According to rev-vdW-DF2//r2SCAN+rVV10, the reaction CoCp(CO)2 → Co(C5H5)(CO)* + CO* (dissociative adsorption) on clean (111) surface of Pt (1.07 nm² cell) (remark: r2SCAN+rVV10 missed its lab check on barriers; a structure isn't fully relaxed; its electronic state is in doubt) has an activation barrier (from the adsorbed state) of 0.36 eV, a transition-state energy (relative to the separated reactants) of -2.29 eV and a reverse barrier of 0.58 eV.

At the r2SCAN level, the Sn$_{Al}$ defect in hexagonal Ti$_{2}$AlC in P6$_{3}$/mmc (remark: not checked against measurements) shows a solution energy (against bulk Sn and bulk Al) of -0.57 eV.

According to r2SCAN, a nearest-neighbor O$_{i}$–Hf$_{Si}$ pair in beta-trisilicon tetranitride in P6$_{3}$/m (net spin 1 μB at charge -1 and 0 μB at charge -2, in a metastable form at charge -1) (remark: one charge is never the lowest (negative U); such values missed their lab check) has an effective phonon energy (charge -1, along the -1/-2 configuration coordinate) of 49 meV, a relaxation energy (charge -2, from the geometry of charge -1) of 0.88 eV, a Huang Rhys factor (charge -2, from the geometry of charge -1) of 14, an effective phonon energy (charge -2, along the -1/-2 configuration coordinate) of 55 meV and an emission width at 0 K (electron capture at charge -1) of 0.60 eV.

At the HSE06 level, near-interface Sn_In plus F in an a-HfO$_{2}$/a-In$_{2}$O$_{3}$ stack (3.0 Å into the amorphous In2O3 from interface 1) (remark: one site in one model; shallow levels aren't counted) shows a stable charge with the Fermi level at the VBM of amorphous In2O3 of 2 e and a stable charge with the Fermi level at the CBM of amorphous In2O3 of 0.00 e.

According to HSE06, a Si atom (bonded to 2 Si at 2.31 to 2.33 Å and 1 Ge at 2.35 Å; 0.0 Å from the defect's centre; 1.0 Å into the Si0.5Ge0.5 from the interface) at a Si dangling bond (backed by two Si and one Ge, a model of the Pb1 centre) (charge 0; spin moment 1 μB; 1.0 Å into the Si0.5Ge0.5 from the interface) in a stack of SiO$_{2}$/strained-Si$_{0.5}$Ge$_{0.5}$(001) (in-plane lattice constant of Si) (remark: one small model of the interface; the alloy is an ordered stand-in) has an intrinsic-atomic-orbital (IAO) charge of Si (ground state) of -0.09 e.

At the r2SCAN+rVV10//rev-vdW-DF2 level, Mo(PF$_{3}$)$_{3}$* → Mo(PF$_{3}$)$_{2}$* + PF$_{3}$* on Si-terminated Mo$_{5}$Si$_{3}$(110) (remark: this method puts whole depositions too far uphill) shows a reaction energy (each species adsorbed separately) of 0.27 eV.

According to LAK on r2SCAN geometries, an O atom (bonded to 1 In, 1 Ga and 2 Zn; to 1 In, 1 Ga and 1 Zn without the defect; 2.73 Å from the defect) at interstitial H (charge -1; as H on metal; nearest metals Ga at 1.6 Å, Zn at 1.9 Å, Zn at 3.1 Å, In at 3.2 Å and In at 3.3 Å) in amorphous oxide with a metal composition of In:Ga:Zn = 2:1:3 (remark: such values missed their lab check; a learned potential made the glass; usually not the lowest form at this charge; includes a lasting rearrangement of the glass) has a quadrupole coupling C_Q of ¹⁷O of -2.46 MHz.

According to HSE06-D3(BJ)//r2SCAN+rVV10, the etch step HF(g) → F (on 1 In) + H (on 1 O) (HF splitting its H-F bond, starting over In and O) on bixbyite-structure In$_{2}$O$_{3}$(111) fluorinated to 10.1 F per nm² (1.78 nm² cell) (remark: not checked against measurements; a higher saddle may lie on the way; the surface has many forms, and lower ones may exist) has an activation barrier (from the adsorbed state) of 0.65 eV, a transition-state energy (relative to the separated reactants) of -0.34 eV and a reverse barrier of 0.14 eV.